Simulation summary

compound & space group & method & result \\
\hline
ZrRuGa & P-62m & r²SCAN & resistivity times mean free path along worst axis 48.7 ×10⁻¹⁶ Ω m² \\
RbKCoO$_{3}$ & P2$_{1}$/m & r²SCAN+U & hole mass (along b) 4.2 m_e; hole mass (at 4° from the normal to the ab plane) 12 m_e; hole mass (at 4° from a) 40 m_e \\
Sc$_{4}$Sb$_{3}$ & I$\bar{4}$3d & r²SCAN & bulk modulus 76 GPa \\
LaPd4P2 & P42/mnm & r²SCAN & width of hyperbolic range 0.00 eV; mean interband ε2 from 800 to 2500 nm 30 \\
Rb4OI2 & I4/mmm & r²SCAN + spin-orbit coupling & r2SCAN gap with the coupling 1.30 eV \\
Sr3WN4 & Pmn21 & r²SCAN & electron density of states mass 1.4 m_e; effective density of conduction states at 300 K 4e+19 per cm³; distance to the next conduction band 0.32 eV; hole mass 2.5 m_e; hole density of states mass 2.5 m_e; effective density of valence states at 300 K 9.9e+19 per cm³ \\
RhIrAl$_{4}$ & C2/m & r²SCAN & states at Fermi level with spin-orbit coupling 0.19 per eV per atom; cohesive energy with spin-orbit coupling 5.15 eV/atom \\
KPb$_{2}$NpCl$_{8}$ & P2/m & r²SCAN+rVV10 & calculated band gap 1.8 eV \\
AuCrGeSe$_{3}$ & Cmcm & r²SCAN & bulk over shear modulus 1.82; longitudinal sound speed 3.71 km/s; transverse sound speed 2.09 km/s; mean sound speed 2.33 km/s; Debye temperature 249 K; minimum lattice thermal conductivity 0.57 W/(m K) \\
Ti$_{3}$NiC & Cmcm & r²SCAN & plasma frequency 2.66 eV; rms Fermi velocity 2.29 ×10⁵ m/s; resistivity times mean free path 17.5 ×10⁻¹⁶ Ω m²; lowest plasma frequency 1.72 eV; highest plasma frequency 3.62 eV; resistivity times mean free path along best axis 10.2 ×10⁻¹⁶ Ω m² \\
CH3Cl3Te & P21/c & r²SCAN+rVV10 & gap slope with pressure 24.9 meV/GPa; calculated gap slope with log volume -0.29 eV; calculated least direct gap slope with log volume 0.17 eV; hydrostatic bulk modulus 11.8 GPa \\
MnCo$_{2}$Sn$_{3}$ & Cmmm & r²SCAN & electrons per atom (filled shells, Sn 5p) 2.8; band centre from the Fermi level (filled shells, Sn 5p) -3.66 eV \\
Ca3DySb3 & Cc & r²SCAN+rVV10 shifted to the HSE06 gap & refractive index at long wavelengths 3.47; electronic permittivity 12.1; refractive index at 589 nm 3.88; birefringence at long wavelengths 0.076; birefringence at 589 nm 0.137; onset of direct absorption at 1 per μm 1.27 eV \\
Pr2PuN4 & #55 & r²SCAN & net moment without 4f moments 0.00 μB per formula unit \\
Tl$_{2}$CdBr$_{4}$ & Pbam & r²SCAN+rVV10 & hole mass (along c) 0.87 m_e; hole mass (along a) 2.5 m_e; hole mass (along b) 3.6 m_e \\
barium orthotitanate & P2$_{1}$/c & r²SCAN & r2SCAN gap without the coupling 4.80 eV \\
YMg$_{11}$Ag & C2/m & r²SCAN & electrons per atom (filled shells, Y 4d) 2.7; band centre from the Fermi level (filled shells, Y 4d) -1.10 eV; electrons per atom (filled shells, Ag 4d) 9.9; band centre from the Fermi level (filled shells, Ag 4d) -5.31 eV \\
C$_{16}$H$_{6}$O$_{8}$Zn$_{2}$ & C2/c & r²SCAN+rVV10 & volume 11 Å³/atom \\
KTl(SeH)$_{2}$ & I4/m & r²SCAN & energy above hull 12 meV/atom; cohesive energy 2.64 eV/atom; density 4.79 g/cm³; formation energy with spin-orbit coupling -0.503 eV/atom \\
La2InSb4 & P-4m2 & r²SCAN+rVV10 & interband ε2 (3 eV) 17; interband ε2 (5 eV) 8.7 \\
ZnHfN$_{2}$ & P3m1 & r²SCAN & electron mass (in the ab plane) 0.75 m_e; electron mass (along c) 4.3 m_e \\
La$_{2}$RuRh$_{3}$As$_{4}$ & P$\bar{4}$m2 & r²SCAN & states at the Fermi level 0.42 per eV per atom \\
LaPdAgIn & R3m & r²SCAN & reflectance (450 nm) 38 %; reflectance (550 nm) 44 %; reflectance (633 nm) 52 %; reflectance (650 nm) 55 % \\
Ti$_{2}$Pt$_{2}$Cu$_{2}$ZnAl & P$\bar{4}$m2 & r²SCAN & nearest neighbours (Pt–Al) 2.61 Å; nearest neighbours (Ti–Pt) 2.61 Å; nearest neighbours (Cu–Zn) 2.62 Å; nearest neighbours (Ti–Cu) 2.62 Å \\